PBEsol+DMFT predicts that tetragonal TmCo2Ge2 (space group I4/mmm) has a largest long-lived d-shell local moment in the paramagnetic state of 0.188 μ_B, an instantaneous d-shell moment (maximum over sites) of 1.403 μ_B and a QP mass enhancement of 1.318.